an O vacancy with added 2 F near the interface of amorphous SiO2 on amorphous InGaZnO4 (model 2), 3.2 Å into the amorphous InGaZnO4 from interface 1
functional: HSE06
remark: one site in one model; a nearby site is lower; a lower state of another sort isn't counted; a lower structure may be missing; includes a wider rearrangement of the stack; not checked against measurements
interstitial-F binding energy (positive if bound) relative to 2 separate F_i 7.0 Å into amorphous InGaZnO$_4$, Fermi energy at the a-InGaZnO$_4$ VBM: -2.63 eV
interstitial-F binding energy (positive if bound) relative to 2 separate F_i 7.0 Å into amorphous InGaZnO$_4$, Fermi energy at the a-InGaZnO$_4$ gap center: 3.53 eV